Calculated properties

compound	space group	system	functional	result	measured
AgAuCuSn	F4̄3m	-	GGA-PBEsol	density of states within about 0.2 eV of the Fermi level 0.223 states/eV per atom; mean Fermi velocity 11.14 10⁵ m/s	-
CHf₄N₃	Pmmm	-	rSCAN	density of states within about 0.2 eV of the Fermi level 0.274 states/eV per atom	-
AuCuO₂	P3̄m1	-	GGA-PBEsol	density of states within about 0.2 eV of the Fermi level 0.914 states/eV per atom; mean Fermi velocity 2.193 10⁵ m/s	-
PtTe	P6₃/mmc	-	PBE+D3(BJ)	density of states within about 0.2 eV of the Fermi level 0.558 states/eV per atom; mean Fermi velocity 6.390 10⁵ m/s; energy relative to the R-3m structure 109.2 meV/atom	-
GaPtY	P6̄2m	-	LDA	density of states within about 0.2 eV of the Fermi level 0.657 states/eV per atom	-
PtAu2NiSi4	Pm	-	LDA	density of states within about 0.2 eV of the Fermi level 0.288 states/eV per atom	-
CoNi₃	R3̄m	-	GGA-PBEsol	density of states within about 0.2 eV of the Fermi level 1.215 states/eV per atom; mean Fermi velocity 2.985 10⁵ m/s; spin polarisation near the Fermi level -73.58 %; largest spin moment on one atom 1.738 μB	CoNi3 (Fm-3m): ordered moment = 1.9 μB (for Co, neutron diffraction)
CrN₂Ti	P4/mmm	on the lattice of CrZrN2	GGA-PBEsol	density of states within about 0.2 eV of the Fermi level 0.421 states/eV per atom; mean Fermi velocity 4.765 10⁵ m/s; spin polarisation near the Fermi level 1.69 %; largest spin moment on one atom 2.696 μB	-